According to r2SCAN, Mg on Hf's site next to interstitial H in HfZrO4 (Pc) (net spin 1 μB at charge 0 and 0 μB at charge -1, in a metastable form at charge -1) (remark: one charge is never the lowest (negative U)) has a configuration-coordinate difference ΔQ between the q = 0 and q = -1 equilibrium geometries of 2.34 amu^½ Å and a max. atomic displacement, 0/-1 of 0.15 Å.
According to HSE06-D3(BJ)//r²SCAN+rVV10, the etch step Br2(g) → Br (on 1 O) + Br (on 2 In) (Br2 breaking its Br-Br bond) on bare bixbyite In2O3(111) (1.78 nm² cell) (remark: not checked against measurements) has a pre-reaction adsorption energy (negative = favorable) of -0.80 eV and a reaction energy from separated reactants to product of -1.58 eV.
According to PW6B95-D3(BJ)//ωB97X-D3(BJ) (ωB97X-V for some structures), the gas-phase ligand exchange Ru(acac)2(CO)2 + BH3 → RuH(acac)(CO)2 + BH2OC(CH3)(CHC(CH3)(O)) (acac: acetylacetonate) (remark: not checked against measurements) has an enthalpy change at 298 K from the separated reactants to the singlet activated complex of step 1 of 2 of -28.8 kJ mol⁻¹.
At the ωB97M-V/SMD//B3LYP-D4 level, the fourth transition state in the aqueous oxidation of the Al-P bond of AlCl2(H2O)-PH2 (a cluster model of AlP) by H2O2 (3 further explicit waters, etchant at 1 mol/L, multistep oxidation; at this point: P-O forms, Al-P breaks, O-O breaks and 2 H transfers) (remark: probably too high, as this functional overestimates saddles with a long O-O bond) shows a WBI(Al–P_leaving) of 0.21, a q_IAO(central Al) of 1.13 e and an IAO atomic charge on the departing P atom of 0.37 e.
At the RPBE level, Si diffusion along the Σ11 (113)[1-10] symmetric tilt grain boundary in bcc Mo (remark: the same calculation in r2SCAN missed its lab check) shows a total activation energy for diffusion along [11̄0] of 1.72 eV, a total activation energy for diffusion along [332̄] of 3.14 eV, an activation energy in the easiest direction minus the bulk value of -2.06 eV and a Qgb − Qv + E_seg (minimum over directions, E_seg < 0 for segregation) of -3.32 eV.
At the PBEsol ΔSCF on r²SCAN+rVV10 geometries level, a surface Si atom (bonded to N and 2 Si, and to N of the adsorbate; 1.2 Å below the adsorbate-free surface's top heavy atom) beside reacted NF3 (split into N (on Si) and 3 × F (on Si)) on NH₂/H-terminated Si(100)-(2×1) (one of each per dimer, all NH₂ on the same side of the dimer row) (adsorption density 0.85 nm⁻²) (remark: other products may be lower) shows an EB(Si 2p3/2) (adsorbate-free surface E_vac = 0, calibrated to one experimental line) of 104.51 eV and a Si 2p3/2 BE shift from the substrate signal of 1.13 eV.
According to r²SCAN+rVV10//rev-vdW-DF2, CH₂C(C)CH on Al/Cu-terminated η2-CuAl(001) (axis setting b < c < a) (remark: the same calculation in rev-vdW-DF2 missed its lab check) has a reaction energy of formation from gaseous CH₄ and gaseous H₂ of 6.37 eV.
At the HISS level, a Sn(La) center in hexagonal La₂O₃ (P3̄m1) (spin magnetic moments of 1 and 0 μB in charge states 0 and -1, respectively) (remark: one charge is never the lowest (negative U); such values missed their lab check) shows a photon energy of vertical emission on electron capture at charge 0, if radiative of 1.19 eV and a Franck-Condon photoionization energy for electron release from charge -1 of 3.99 eV.